{"formula": "substitutional Ti on the Al site at the Σ5(310)[001] symmetric tilt grain boundary of CsCl-type NiAl", "case": "solute coverage of 3.86 nm⁻²", "xc": "r²SCAN", "remark": "the solute changed the boundary's structure", "minimum Ti-Ni distance [Å]": 2.43, "nearest-neighbor Ti-Ti distance (shortest) [Å]": 2.86, "minimum Ti-Al distance [Å]": 2.87, "increase in normal expansion over the pure, solute-free grain boundary [Å]": 0.00}